Simulation summary

crystal & symmetry & method & remark & result \\
\hline
orthorhombic Sr2Ba2NaB3N6 & Fmmm, orthorhombic & LMBJ & - & CBM effective mass 0.63 m_e \\
trigonal InNbTaGe & P-3m1, trigonal & HSE06 & doubtful: it relaxed to a cell whose proportions differ from the given one's by over 8% & bulk modulus K 122 GPa \\